Simulation summary

Q: What does rev-vdW-DF2//r2SCAN+rVV10 give for bis(ethylcyclopentadienyl)ruthenium adsorbed on a full inhibitor layer of (dimethylamino)dimethyl(3,3,3-trifluoropropyl)silane (bound by SiMe2(C2H4CF3)(NMe2) + H* → SiC5H10F3* + C2H7N; 2.1 per nm²), less one molecule per cell, on amorphous SiO2 surface bearing 4.1 OH groups per nm² (surface cell area 1.45 nm²) (remark: not checked against measurements; one patch of a glass that a learned potential made; the slab has a lower form)?
A: The molecular adsorption energy (negative if bound) is -1.04 eV.

Q: What does rev-vdW-DF2//r2SCAN+rVV10 give for RuO4 adsorbed on a full inhibitor layer of 1-octanethiol (bound by OctSH → C8H17S* + ½ H2; 6.1 per nm²) on Cu (111), bare (surface cell area 1.48 nm²) (remark: not checked against measurements)?
A: The molecular adsorption energy (negative if bound) is -0.65 eV.

Task: estimate the rev-vdW-DF2//r2SCAN+rVV10 result for (cyclopentadienyl)tris(dimethylamido)hafnium adsorbed on a full inhibitor layer of hexanethiol (bound by HexSH → C6H13S* + ½ H2; 6.1 per nm²) on W (110), bare (surface cell area 1.48 nm²) (remark: not checked against measurements).
Answer: molecular adsorption energy (negative if bound) -0.50 eV

Q: What does r2SCAN+rVV10 give for bis(cyclopentadienyl)dimethylhafnium adsorbed on a full inhibitor layer of (dimethylamino)trimethylsilane (bound by SiMe3(NMe2) → SiC5H14N* + ½ H2; 1.9 per nm²), less one molecule per cell, on bare Ru(0001) (1.57 nm² cell) (remark: not checked against measurements; the inhibitors move aside, over an unknown barrier)?
A: The molecular adsorption energy (negative if bound) is -1.62 eV.